Computed values

According to r2SCAN on r2SCAN+rVV10 geometries, an O atom (in C7H12NOZr; bonded to H and Zr; accepting an H bond from O, donating an H bond to O) of the adsorbed product of the step O-Zr(C5H5)(NMe2)2* + H2O → O-Zr(C5H5)(NMe2)(OH)* + HNMe2 (earlier: ZrCp(NMe2)3 binds at O-H and loses NMe2 as HNMe2) on silanol-terminated SiO₂ (α-cristobalite, (101) face) with 4.9 single ≡Si–OH sites per nm² (surface coverage 0.61 nm⁻²) (remark: the product may have lower forms) has a ground-state QTAIM charge of O of -1.30 e, a net Bader charge of the core-ionized oxygen atom, core-hole charge included of -0.97 e and a core-hole-induced increase in the adsorbate's Bader electron count (overestimates CT) of 0.14.
According to r²SCAN, the vacancy–H complex (V_O–Hᵢ) in m-HfO₂ (charge state +1, at the O site coordinated by 3 Hf at 2.04–2.14 Å) (remark: the H fills the vacancy) has a mean QTAIM charge q(O) of 3 atoms 2.9 Å from the centre of the defect of -1.35 e, a net Bader charge of one oxygen atom located 3.3 Å from the centre of the defect of -1.35 e, a net Bader charge of one oxygen atom located 3.6 Å from the centre of the defect of -1.35 e, a net Bader charge of one hafnium atom located 3.6 Å from the centre of the defect of 2.65 e, a net Bader charge of one oxygen atom located 4.0 Å from the centre of the defect of -1.34 e and a net Bader charge of one oxygen atom located 4.2 Å from the centre of the defect of -1.34 e.
According to r²SCAN, the Ga–vacancy complex (Ga_Al–V_Al) in alpha-Al₂O₃ in R3̄c, No. 167 (charge -3, atom: O with 2 Al at 1.76 to 1.83 Å and 1 Ga at 1.80 Å, 1.8 Å from the defect) has an O Bader charge q (ground state) of -1.52 e and a change in O Bader charge relative to the perfect crystal of 0.16 e.